{"formula": "monoclinic GaGeS3", "sg": "C2/m", "xc": "r²SCAN+rVV10", "elastic constant (C44) [GPa]": 14.6, "elastic constant (C55) [GPa]": 11.5, "elastic constant (C66) [GPa]": 10.1, "elastic constant (C15) [GPa]": 4.0, "elastic constant (C25) [GPa]": 0.7, "elastic constant (C35) [GPa]": -4.6}